DFT results

1. CNTi2 [R-3m, rhombohedral]: PBEsol DOS within ~0.4 eV of EF 0.308 states/eV per atom
2. Hf5N6Zr [P-6m2, hexagonal]: PET-OMAD-S (machine-learned potential) single-crystal elastic constant C44 139.3 GPa, ν_VRH 0.243